formula	symmetry	system	functional	ΔE$_{f}$ [eV]
MoPAs	Cm, No. 8	neutral Mo interstitial ($\mathrm{Mo_{i}}$), pure-element reservoirs, 36-atom supercell	PBEsol	3.1